Computed values

Calculations on silver in an interstitial position in ordered Ga$_{0.5}$Al$_{0.5}$Sb$_{0.5}$As$_{0.5}$ (R3m) with a hydrogen-like model (on r2SCAN's band mass) (remark: a hydrogen-like estimate) yield a donor transition level below the conduction band minimum of 0.01 eV and a deepest defect level measured from the nearest band edge of 0.01 eV. With r2SCAN, against HSE06's band edges, we obtain for arsenic replacing vanadium in Bi$_{24}$V$_2$O$_{41}$ (P222) a donor transition level below the conduction band minimum of 2.25 eV. With r2SCAN, against HSE06's band edges, we obtain for sulfur in an interstitial position in Mg$_2$ZrO$_4$ (C2/m) a donor transition level below the conduction band minimum of 3.15 eV, an acceptor charge transition level referenced to the VBM of 3.35 eV and a deepest defect level measured from the nearest band edge of 2.42 eV. With r2SCAN, against HSE06's band edges, we obtain for interstitial Fe in Al4GeO8 (C2/m) a donor transition level below the conduction band minimum of 1.45 eV, an acceptor charge transition level referenced to the VBM of 4.49 eV and a deepest defect level measured from the nearest band edge of 2.06 eV. Calculations on iron in an interstitial position in pyrochlore-type Sc$_2$Si$_2$O$_7$ with r2SCAN, against HSE06's band edges yield a donor transition level below the conduction band minimum of 1.00 eV and a deepest defect level measured from the nearest band edge of 2.54 eV. With r2SCAN, against HSE06's band edges, we obtain for interstitial Ag in HfTiO4 (P-1) a donor transition level below the conduction band minimum of 0.96 eV, an acceptor charge transition level referenced to the VBM of 4.32 eV and a deepest defect level measured from the nearest band edge of 1.70 eV. Calculations on vanadium replacing silicon in SiO$_2$ (Ibam) with r2SCAN, against HSE06's band edges yield a donor transition level below the conduction band minimum of 4.40 eV, an acceptor charge transition level referenced to the VBM of 5.28 eV, a deepest defect level measured from the nearest band edge of 3.22 eV, a defect emission peak energy of 3.30 eV and a classical energy barrier to non-radiative capture at the defect of 2.46 eV. Calculations on hydrogen in an interstitial position in Zn$_2$GaO$_2$N (Cmc2$_1$) with a hydrogen-like model (on r2SCAN's band mass) (remark: a hydrogen-like estimate) yield a donor transition level below the conduction band minimum of 0.03 eV and a deepest defect level measured from the nearest band edge of 0.03 eV. With r2SCAN, against HSE06's band edges, we obtain for Bi on S's site in CaZnOS (P63mc) a donor transition level below the conduction band minimum of 2.67 eV, an acceptor charge transition level referenced to the VBM of 1.84 eV, a deepest defect level measured from the nearest band edge of 1.84 eV, a defect emission peak energy of 1.57 eV and a classical energy barrier to non-radiative capture at the defect of 0.98 eV. With r2SCAN, against HSE06's band edges, we obtain for nickel in an interstitial position in NaBaSn (Imm2) a donor transition level below the conduction band minimum of 0.14 eV and a deepest defect level measured from the nearest band edge of 0.01 eV. With r2SCAN, against HSE06's band edges, we obtain for germanium replacing phosphorus in ordered Ga$_{0.75}$Al$_{0.25}$P (P$\bar{4}$3m) a donor transition level below the conduction band minimum of 2.09 eV, an acceptor charge transition level referenced to the VBM of 0.57 eV and a deepest defect level measured from the nearest band edge of 0.57 eV. Calculations on beryllium in an interstitial position in TiS$_2$ (R$\bar{3}$m) with a hydrogen-like model (on r2SCAN+rVV10's band mass) (remark: a hydrogen-like estimate) yield a donor transition level below the conduction band minimum of 0.00 eV and a deepest defect level measured from the nearest band edge of 0.02 eV. With r2SCAN, against HSE06's band edges, we obtain for interstitial S in rutile TiO2 (P42/mnm) a donor transition level below the conduction band minimum of 0.77 eV. Calculations on chlorine in an interstitial position in velikite (Cu$_2$HgSnS$_4$) with r2SCAN, against HSE06's band edges yield a donor transition level below the conduction band minimum of 0.13 eV, an acceptor charge transition level referenced to the VBM of 0.55 eV and a deepest defect level measured from the nearest band edge of 0.13 eV. With r2SCAN, against HSE06's band edges, we obtain for interstitial Zn in Bi2Si2O7 (C2/m) a donor transition level below the conduction band minimum of 1.29 eV and a deepest defect level measured from the nearest band edge of 1.29 eV. With r2SCAN+rVV10, against HSE06's band edges, we obtain for copper replacing magnesium in ordered MgSe$_{0.75}$S$_{0.25}$ (R3m) a donor transition level below the conduction band minimum of 3.24 eV, an acceptor charge transition level referenced to the VBM of 1.57 eV, a deepest defect level measured from the nearest band edge of 1.57 eV, a defect emission peak energy of 1.79 eV and a classical energy barrier to non-radiative capture at the defect of 2.42 eV.